Calculated properties

Calculations on a two-dimensional crystal of AgCuI₂ with LDA yield a CBM depth below vacuum of 3.14 eV.

Calculations on a two-dimensional crystal of InSbSeTe₂ (biaxial in-plane strain ε = +1%) with LAK (remark: doubtful) yield a CBM depth below vacuum of 4.72 eV.

Calculations on a two-dimensional crystal of Sb₂S₃ (uniaxial Δa/a_0 = +1.6% at fixed transverse dimensions, with a the shortest lattice vector) with SCAN yield a CBM depth below vacuum of 5.34 eV.

Calculations on a two-dimensional crystal of MoS₂ (biaxial in-plane strain ε = +2.4%) with r2SCAN yield a CBM depth below vacuum of 4.78 eV.

Calculations on a two-dimensional crystal of ZrSe₂ (uniaxial strain of +1.5% in the sheet plane, transverse to the shortest primitive vector) with PBE yield a CBM depth below vacuum of 5.13 eV.

With HSE06, we obtain for a two-dimensional crystal of GeSe₂ (lattice fixed to that of HfSe₂) a CBM depth below vacuum of 5.72 eV.

Calculations on a sheet of MnBiSbTe4 with PBEsol yield a CBM depth below vacuum of 4.13 eV.

With PBEsol, we obtain for a sheet of Bi2Te3 a CBM depth below vacuum of 4.46 eV.